## (0001) face of ruthenium with 25% of its hcp hollows filled by oxygen in a 2×2 superstructure, surface Ru atom (bonded to O and 9 Ru, and to Br of the adsorbate; 1.1 Å below the adsorbate-free surface's top heavy atom; one of 3 alike) beside reacted HBr (split into Br (on Ru) and H (on Ru)), coverage 0.99 per nm²
r²SCAN+rVV10 results
remark: other products may be lower
d(Ru–O): 2.02 angstrom
minimum Ru–Ru bond length: 2.59 angstrom
longest Ru–Ru bond length: 2.83 angstrom
r(Ru_surf–Br_ads): 2.60 angstrom